First-principles data

When Cu on Ge's site in diamond-cubic Ge [Fd-3m] is calculated with r2SCAN meta-GGA, the distance between Cu and its nearest neighbor Ge in the 0 charge state is 2.30 Å and the off-centre displacement of the Cu atom at charge 0 is 0.00 Å.